InAl₂NP₂ (100) surface (I4̄m2), 5.6 Å thick layer by HSE06 hybrid DFT => calculated energy band gap 0.71 eV
Ir₂Cu₃Al₅ (C2/m) by HSE06 hybrid DFT => calculated energy band gap 0.00 eV
HfPtPdCu (I-4m2), (100) surface, 5.9 Å film by HSE06 hybrid DFT => calculated energy band gap 0.00 eV
YNi₄Sb₂ (100) surface (P4₂/mnm), 7.4 Å thick layer by HISS+SOC => calculated energy band gap 0.00 eV